Calculated properties

At the PBEsol level, the (20-21) Ti2Mn3Al surface [P63/mmc, hexagonal] (spin-unpolarized) shows a surface energy σ of 2.92 J m⁻².

According to r2SCAN+rVV10, FeIn2SiSe6 [C2, monoclinic] has a net spin moment of 0.00 μB/atom.

According to r2SCAN, Nb3Mn3ZnSi2 [Pnma, orthorhombic] has a shear modulus G of 87 GPa and a modulus of elasticity in tension of 218 GPa.

According to r2SCAN+U, Fe2GaVO6 [R3, rhombohedral] has a net spin moment of 0.80 μB/atom.